Mn2FeCo (space group P4mm, #99), Ni replacing Co, 25% Ni / PBE / electronic DOS in a window of about ±0.4 eV centered on the Fermi energy 1.126 states/eV per atom / spin polarization ratio near the Fermi energy 26.45 % / cell spin magnetic moment 27.07 μ_B / maximum atom-resolved spin moment 2.653 μ_B
BeZnO2 (space group I-42d, #122), Cu replacing Be, 1 in 8 / PBE+U / cell spin magnetic moment 1 μ_B / maximum atom-resolved spin moment 0.552 μ_B
LiCa4B3N6 (space group Im-3m) / PET-OMat-S (machine-learned potential) / formation energy per atom -1.2 eV/atom
Mg3ZnS4 (space group Pm-3m, #221), neutral S vacancy defect (next to 6 Mg), 32-atom cell, from the pure elements / r2SCAN (remark: doubtful: it includes the strain energy of another functional's geometry) / formation energy E_f 4.4 eV
WMoSe3Te (space group Pmn21), sheet, 1 layer / r2SCAN+rVV10 / calculated E_g^dir 1.468 eV
MgZnO2(110) (space group P4/mmm, #123), 10.6 Å film / PBEsol / E_vac − E_VBM 4.6 eV
In2AlAsSb2 (space group P3m1), Sn substituting for Al, 1 in 4 / PBE / ΔE_sub 0.4 eV
orthorhombic SiP2 (space group Pbam, #55), 2D sheet, 1 layer / PBE+D3(BJ) (remark: doubtful) / conduction-band effective mass 0.27 m_e
KLiNb2O6 (space group C2, #5) / PBEsol (remark: doubtful) / conduction-band effective mass 2.76 m_e
InAlP2 (space group P3m1, #156), Pb replacing In, 11.1% Pb / revPBE (remark: doubtful) / cell spin magnetic moment 0.499 μ_B / maximum atom-resolved spin moment 0.101 μ_B
antiperovskite Y3TlC (space group Pm-3m, #221) / PBEsol / lattice parameter a 4.855 angstrom / crystallographic density D_x 7.011 g/cm3 / nearest-neighbor distance averaged over all atoms 2.628 angstrom / average nearest-neighbor distance around C (CN = 6) 2.427 angstrom
Ag5SnPbO6 (space group P312, #149), neutral Pb self-interstitial, 26-atom cell / r2SCAN+rVV10 / electronic DOS in a window of about ±0.4 eV centered on the Fermi energy 0.117 states/eV per atom
TiTa2VO8 (space group P2/m, #10) / PBEsol / crystallographic density D_x 7.394 g/cm3 / nearest-neighbor distance averaged over all atoms 1.972 angstrom / lattice parameter a 4.693 angstrom / lattice constant b 2.995 angstrom / c lattice constant 9.408 angstrom / lattice parameter β (conventional cell) 90.91 °
HfSiC2 (space group Cm, #8) / PBEsol / average nearest-neighbor distance around Hf (CN = 4) 2.156 angstrom
Ta2N (space group P-31m, #162) / SCAN / electronic DOS in a window of about ±0.4 eV centered on the Fermi energy 0.341 states/eV per atom
RuCuAg (space group I4mm) / PBEsol / average volume per atom 14 Å³ per atom